First-principles data

compound  case  functional  remark  total energy minus the energies of α-phase bulk (corundum, R-3c) and isolated H2O at 0 K [meV per cation]  bulk polymorph energy of the parent structure relative to α (corundum, R-3c) [meV per cation]
isolated Al2O3(010) slab of 10 cation layers built from the θ phase (C2/m)  H2O adsorbed on both surfaces at 6 per 64 Å² each, indexed to lattice parameters 11.8, 2.9 and 5.6 Å  PBEsol on r2SCAN+rVV10 geometries  not checked against measurements  13.2  94.7